Computed values

| Formula | System | Functional | Remark | Result |
|---|---|---|---|---|
| amorphous indium gallium zinc oxide with an atomic ratio of In:Ga:Zn = 3:1:2 | O atom (of a hydroxyl; neighbours Zn at 2.08 Å (which has 5 O), In at 2.16 Å (6 O); H at 0.976 Å; 0.98 Å from the defect) at interstitial H (charge +1; as a hydroxyl; nearest metals In at 2.4 Å, In at 2.4 Å, Ga at 2.4 Å, Zn at 2.6 Å and Zn at 3.2 Å) | r2SCAN with half a core hole | such values missed their lab check; a learned potential made the glass | chemical shift of the O K absorption edge onset vs. the same atom with the defect absent 2.40 eV; O K-edge XAS centroid shift vs. the same atom in the defect-free structure 1.23 eV |
| amorphous Ga-Zn oxide (Ga:Zn = 1:5) | O atom (neighbours Ga at 1.87 Å (which has 4 O), Zn at 1.91 Å (3 O), Zn at 2.07 Å (4 O), Zn at 2.10 Å (4 O); 2.84 Å from the defect) at an O vacancy (charge +2; the missing O was bonded to 4 Zn; nearest metals Zn at 1.9 Å, Zn at 2.4 Å, Zn at 2.7 Å, Zn at 2.8 Å and Ga at 3.1 Å) | r2SCAN with half a core hole | such values missed their lab check; a learned potential made the glass; includes a lasting rearrangement of the glass | chemical shift of the O K absorption edge onset vs. the same atom with the defect absent -0.42 eV; O K-edge XAS centroid shift vs. the same atom in the defect-free structure 0.25 eV |
| low-density a-InGaZnO$_{4}$ (ρ = 5.24 g/cm³) | hydroxyl's O at interstitial H (charge +1) | r2SCAN with a full core hole | such values missed their lab check; a learned potential made the glass; some sites aren't minima in HSE06; some sites include a lasting rearrangement of the glass | mean change in the O K-edge absorption threshold of each atom on introducing the defect, over the 3 O atoms bonded to 1 In, 1 Ga and 1 Zn 1.90 eV; per-atom defect-induced shift of the O K-edge onset, averaged over the 3 O sites coordinated by 3 Zn 2.02 eV; average shift in the center of gravity of the O K-edge absorption spectrum relative to the same atom without the defect (36 sites) 0.84 eV; first-moment (centroid) shift ΔE of the O K-edge absorption versus the same atom in the defect-free host, lowest of 36 sites 0.46 eV; O K-edge XAS center-of-mass shift relative to the same atom with no defect (top of the range over 36 sites) 1.42 eV |
| indium gallium oxide (amorphous, 2 In per 1 Ga) | O atom (neighbours In at 2.08 Å (which has 5 O), In at 2.11 Å (5 O), In at 2.18 Å (6 O); 2.24 Å from the defect) at an O vacancy (charge +2; the missing O was bonded to 3 In; nearest metals In at 2.2 Å, In at 2.3 Å, In at 2.5 Å, In at 3.4 Å and In at 3.4 Å) | LAK with a full core hole on r2SCAN geometries | such values missed their lab check; a learned potential made the glass | chemical shift of the O K absorption edge onset vs. the same atom with the defect absent -0.06 eV; O K-edge XAS centroid shift vs. the same atom in the defect-free structure 0.40 eV |
| amorphous Ga2O3 | O atom (of a hydroxyl; neighbours Ga at 1.88 Å (which has 4 O), Ga at 1.94 Å (5 O); H at 0.976 Å; 0.98 Å from the defect) at interstitial H (charge +1; as a hydroxyl; nearest metals Ga at 2.4 Å, Ga at 2.5 Å, Ga at 3.0 Å, Ga at 3.1 Å and Ga at 3.2 Å) | LAK with a full core hole on r2SCAN geometries | such values missed their lab check; a learned potential made the glass | chemical shift of the O K absorption edge onset vs. the same atom with the defect absent 2.66 eV; O K-edge XAS centroid shift vs. the same atom in the defect-free structure 1.02 eV |
| amorphous indium gallium zinc oxide with an atomic ratio of In:Ga:Zn = 4:1:1 | O atom (neighbours In at 2.03 Å (which has 4 O), Zn at 2.07 Å (5 O), In at 2.08 Å (5 O); 2.81 Å from the defect) at an O vacancy (charge 0; the missing O was bonded to 4 In; nearest metals In at 2.0 Å, In at 2.1 Å, In at 2.5 Å, In at 2.7 Å and Ga at 3.4 Å) | LAK with a full core hole on r2SCAN geometries | such values missed their lab check; a learned potential made the glass | chemical shift of the O K absorption edge onset vs. the same atom with the defect absent -0.54 eV; O K-edge XAS centroid shift vs. the same atom in the defect-free structure -0.04 eV |
| amorphous Ga-Zn oxide (Ga:Zn = 1:2) | O atom (neighbours Ga at 1.89 Å (which has 4 O), Zn at 2.00 Å (4 O), Zn at 2.04 Å (3 O), Zn at 2.11 Å (5 O); 2.8 Å from the defect) at an O vacancy (charge +2; the missing O was bonded to 1 Ga and 3 Zn; nearest metals Zn at 2.1 Å, Zn at 2.3 Å, Zn at 2.5 Å, Ga at 3.1 Å and Zn at 3.3 Å) | LAK with a full core hole on r2SCAN geometries | such values missed their lab check; a learned potential made the glass; includes a lasting rearrangement of the glass | chemical shift of the O K absorption edge onset vs. the same atom with the defect absent 0.06 eV; O K-edge XAS centroid shift vs. the same atom in the defect-free structure 0.33 eV |
| amorphous In-Ga-Zn oxide (In:Ga:Zn = 10:1:1) | O atom (neighbours In at 2.05 Å (which has 4 O), Zn at 2.08 Å (5 O), In at 2.20 Å (6 O), In at 2.26 Å (6 O); 1.77 Å from the defect) at an O vacancy (charge +2; the missing O was bonded to 4 In; nearest metals In at 2.0 Å, In at 2.2 Å, In at 2.3 Å, In at 2.3 Å and Ga at 3.4 Å) | r2SCAN with a full core hole | such values missed their lab check; a learned potential made the glass | chemical shift of the O K absorption edge onset vs. the same atom with the defect absent -0.33 eV; O K-edge XAS centroid shift vs. the same atom in the defect-free structure -0.24 eV |
| indium gallium oxide (amorphous, 1 In per 2 Ga) | O atom (neighbours Ga at 2.04 Å (which has 5 O), In at 2.14 Å (5 O), In at 2.26 Å (6 O), In at 2.26 Å (5 O); 2.24 Å from the defect) at an O vacancy (charge +2; the missing O was bonded to 3 In and 1 Ga; nearest metals In at 2.3 Å, In at 2.3 Å, Ga at 2.5 Å, In at 2.9 Å and Ga at 3.6 Å) | r2SCAN with a full core hole | such values missed their lab check; a learned potential made the glass; includes a lasting rearrangement of the glass | chemical shift of the O K absorption edge onset vs. the same atom with the defect absent -0.01 eV; O K-edge XAS centroid shift vs. the same atom in the defect-free structure -0.62 eV |
| amorphous In-Zn oxide (In:Zn = 1:3) | O atom (neighbours Zn at 1.81 Å (which has 3 O), Zn at 1.88 Å (4 O), Zn at 2.06 Å (4 O), Zn at 2.07 Å (4 O); 2.76 Å from the defect) at an O vacancy (charge +2; the missing O was bonded to 1 In and 3 Zn; nearest metals Zn at 2.4 Å, In at 2.4 Å, Zn at 2.5 Å, Zn at 2.7 Å and Zn at 2.9 Å) | LAK with a full core hole on r2SCAN geometries | such values missed their lab check; a learned potential made the glass | chemical shift of the O K absorption edge onset vs. the same atom with the defect absent -0.89 eV; O K-edge XAS centroid shift vs. the same atom in the defect-free structure -0.12 eV |
| amorphous indium gallium zinc oxide with an atomic ratio of In:Ga:Zn = 5:1:6 | O atom (neighbours Zn at 1.90 Å (which has 3 O), Zn at 1.95 Å (4 O), Zn at 1.98 Å (4 O), Zn at 2.09 Å (4 O); 2.61 Å from the defect) at an O vacancy (charge +2; the missing O was bonded to 2 In and 2 Zn; nearest metals Zn at 2.1 Å, In at 2.2 Å, In at 2.6 Å, Zn at 2.8 Å and Zn at 3.1 Å) | r2SCAN with a full core hole | such values missed their lab check; a learned potential made the glass | chemical shift of the O K absorption edge onset vs. the same atom with the defect absent -0.09 eV; O K-edge XAS centroid shift vs. the same atom in the defect-free structure -0.09 eV |
| indium zinc oxide (amorphous, 5 In per 1 Zn) | O atom (of a hydroxyl; neighbours In at 2.13 Å (which has 6 O), In at 2.29 Å (5 O), In at 2.36 Å (6 O); H at 0.968 Å; 0.97 Å from the defect) at interstitial H (charge +1; as a hydroxyl; nearest metals In at 2.5 Å, In at 2.6 Å, In at 2.7 Å, In at 2.8 Å and In at 3.2 Å) | r2SCAN with a full core hole | such values missed their lab check; a learned potential made the glass | chemical shift of the O K absorption edge onset vs. the same atom with the defect absent 1.66 eV; O K-edge XAS centroid shift vs. the same atom in the defect-free structure 0.84 eV |
| gallium zinc oxide (amorphous, 2 Ga per 1 Zn) | O atom (neighbours Ga at 1.89 Å (which has 5 O), Ga at 1.90 Å (4 O), Zn at 2.02 Å (4 O), Zn at 2.09 Å (4 O); 3.89 Å from the defect) at an O vacancy (charge +2; the missing O was bonded to 2 Ga and 2 Zn; nearest metals Ga at 2.1 Å, Ga at 2.3 Å, Zn at 2.4 Å, Zn at 2.7 Å and Ga at 3.6 Å) | r2SCAN with half a core hole | such values missed their lab check; a learned potential made the glass | chemical shift of the O K absorption edge onset vs. the same atom with the defect absent 0.64 eV; O K-edge XAS centroid shift vs. the same atom in the defect-free structure 0.18 eV |
| indium gallium oxide (amorphous, 1 In per 1 Ga) | O atom (neighbours Ga at 1.98 Å (which has 5 O), In at 2.03 Å (4 O), In at 2.16 Å (5 O); 2.78 Å from the defect) at an O vacancy (charge +2; the missing O was bonded to 1 In and 2 Ga; nearest metals In at 2.4 Å, Ga at 2.9 Å, In at 3.3 Å, Ga at 3.4 Å and Ga at 3.5 Å) | LAK with a full core hole on r2SCAN geometries | such values missed their lab check; a learned potential made the glass; includes a lasting rearrangement of the glass | chemical shift of the O K absorption edge onset vs. the same atom with the defect absent -1.22 eV; O K-edge XAS centroid shift vs. the same atom in the defect-free structure -0.19 eV |
| gallium zinc oxide (amorphous, 1 Ga per 1 Zn) | O atom (of a hydroxyl; neighbours Ga at 1.90 Å (which has 4 O), Zn at 2.14 Å (4 O), Zn at 2.33 Å (4 O); H at 0.989 Å; 0.99 Å from the defect) at interstitial H (charge +1; as a hydroxyl; nearest metals Ga at 2.4 Å, Ga at 2.6 Å, Zn at 2.6 Å, Zn at 2.6 Å and Zn at 2.6 Å) | LAK with a full core hole on r2SCAN geometries | such values missed their lab check; a learned potential made the glass; includes a lasting rearrangement of the glass | chemical shift of the O K absorption edge onset vs. the same atom with the defect absent 2.07 eV; O K-edge XAS centroid shift vs. the same atom in the defect-free structure 1.13 eV |
| indium gallium oxide (amorphous, 1 In per 5 Ga) | O atom (of a hydroxyl; neighbours Ga at 2.00 Å (which has 5 O), In at 2.23 Å (6 O), Ga at 2.26 Å (6 O); H at 0.981 Å; 0.98 Å from the defect) at interstitial H (charge +1; as a hydroxyl; nearest metals Ga at 2.4 Å, Ga at 2.6 Å, Ga at 2.7 Å, In at 2.8 Å and In at 2.9 Å) | r2SCAN with half a core hole | such values missed their lab check; a learned potential made the glass | chemical shift of the O K absorption edge onset vs. the same atom with the defect absent 1.86 eV; O K-edge XAS centroid shift vs. the same atom in the defect-free structure 1.09 eV |
| indium zinc oxide (amorphous, 1 In per 2 Zn) | O atom (neighbours Zn at 1.92 Å (which has 3 O), Zn at 1.96 Å (4 O), Zn at 2.03 Å (4 O), Zn at 2.06 Å (5 O); 2.75 Å from the defect) at an O vacancy (charge +2; the missing O was bonded to 1 In and 3 Zn; nearest metals In at 2.3 Å, Zn at 2.4 Å, Zn at 2.5 Å, Zn at 2.7 Å and Zn at 3.3 Å) | LAK with a full core hole on r2SCAN geometries | such values missed their lab check; a learned potential made the glass | chemical shift of the O K absorption edge onset vs. the same atom with the defect absent -0.26 eV; O K-edge XAS centroid shift vs. the same atom in the defect-free structure -0.15 eV |
| indium zinc oxide (amorphous, 2 In per 1 Zn) | O atom (neighbours Zn at 2.01 Å (which has 4 O), In at 2.11 Å (5 O), In at 2.20 Å (5 O), In at 2.32 Å (4 O); 3.29 Å from the defect) at an O vacancy (charge 0; the missing O was bonded to 3 In; nearest metals In at 1.4 Å, In at 2.1 Å, In at 2.4 Å, In at 3.3 Å and In at 3.3 Å) | LAK with a full core hole on r2SCAN geometries | such values missed their lab check; a learned potential made the glass | chemical shift of the O K absorption edge onset vs. the same atom with the defect absent -0.17 eV; O K-edge XAS centroid shift vs. the same atom in the defect-free structure 0.13 eV |
| amorphous indium gallium zinc oxide with an atomic ratio of In:Ga:Zn = 1:1:2 | O atom (of a hydroxyl; neighbours Ga at 1.93 Å (which has 4 O), Zn at 2.06 Å (4 O), In at 2.31 Å (6 O); H at 0.982 Å; 0.98 Å from the defect) at interstitial H (charge +1; as a hydroxyl; nearest metals Ga at 2.4 Å, Zn at 2.5 Å, Ga at 2.7 Å, Zn at 2.8 Å and In at 2.9 Å) | r2SCAN with half a core hole | such values missed their lab check; a learned potential made the glass | chemical shift of the O K absorption edge onset vs. the same atom with the defect absent 2.31 eV; O K-edge XAS centroid shift vs. the same atom in the defect-free structure 1.35 eV |
| amorphous indium gallium zinc oxide with an atomic ratio of In:Ga:Zn = 1:2:1 | O atom (neighbours Ga at 1.85 Å (which has 4 O), Ga at 1.86 Å (4 O), Zn at 2.00 Å (4 O); 3.36 Å from the defect) at an O vacancy (charge +2; the missing O was bonded to 2 Ga and 1 Zn; nearest metals Zn at 2.1 Å, Ga at 2.3 Å, Ga at 2.9 Å, Ga at 3.0 Å and Zn at 3.7 Å) | LAK with a full core hole on r2SCAN geometries | such values missed their lab check; a learned potential made the glass | chemical shift of the O K absorption edge onset vs. the same atom with the defect absent -0.23 eV; O K-edge XAS centroid shift vs. the same atom in the defect-free structure 0.43 eV |
| amorphous Ga-Zn oxide (Ga:Zn = 5:1) | O atom (neighbours Ga at 1.85 Å (which has 4 O), Ga at 1.88 Å (4 O), Ga at 1.93 Å (4 O); 2.43 Å from the defect) at an O vacancy (charge +2; the missing O was bonded to 3 Ga; nearest metals Ga at 2.0 Å, Ga at 2.1 Å, Ga at 2.7 Å, Ga at 2.7 Å and Zn at 3.2 Å) | LAK with a full core hole on r2SCAN geometries | such values missed their lab check; a learned potential made the glass | chemical shift of the O K absorption edge onset vs. the same atom with the defect absent 0.10 eV; O K-edge XAS centroid shift vs. the same atom in the defect-free structure -0.12 eV |
| indium zinc oxide (amorphous, 1 In per 1 Zn) | O atom (neighbours Zn at 1.89 Å (which has 3 O), Zn at 1.99 Å (4 O), Zn at 2.10 Å (6 O), In at 2.19 Å (6 O); 2.65 Å from the defect) at an O vacancy (charge 0; the missing O was bonded to 1 In and 3 Zn; nearest metals In at 1.9 Å, Zn at 2.0 Å, Zn at 2.3 Å, Zn at 2.4 Å and In at 2.9 Å) | r2SCAN with half a core hole | such values missed their lab check; a learned potential made the glass; it may ionize in a larger cell | chemical shift of the O K absorption edge onset vs. the same atom with the defect absent -0.34 eV; O K-edge XAS centroid shift vs. the same atom in the defect-free structure -0.08 eV |
| amorphous indium gallium zinc oxide with an atomic ratio of In:Ga:Zn = 1:4:1 | O atom (neighbours Ga at 1.82 Å (which has 4 O), In at 2.17 Å (6 O), Ga at 2.24 Å (5 O); 3.92 Å from the defect) at an O vacancy (charge +2; the missing O was bonded to 2 Ga and 1 Zn; nearest metals Ga at 2.2 Å, Zn at 2.5 Å, Ga at 2.9 Å, Ga at 3.0 Å and Ga at 3.2 Å) | LAK with a full core hole on r2SCAN geometries | such values missed their lab check; a learned potential made the glass; includes a lasting rearrangement of the glass | chemical shift of the O K absorption edge onset vs. the same atom with the defect absent -1.17 eV; O K-edge XAS centroid shift vs. the same atom in the defect-free structure -0.20 eV |
| amorphous In-Zn oxide (In:Zn = 1:5) | O atom (of a hydroxyl; neighbours Zn at 2.04 Å (which has 4 O), Zn at 2.13 Å (4 O), Zn at 2.17 Å (5 O); H at 0.975 Å; 0.97 Å from the defect) at interstitial H (charge +1; as a hydroxyl; nearest metals Zn at 2.4 Å, Zn at 2.4 Å, Zn at 2.5 Å, Zn at 2.8 Å and Zn at 2.8 Å) | r2SCAN with half a core hole | such values missed their lab check; a learned potential made the glass | chemical shift of the O K absorption edge onset vs. the same atom with the defect absent 2.16 eV; O K-edge XAS centroid shift vs. the same atom in the defect-free structure 1.13 eV |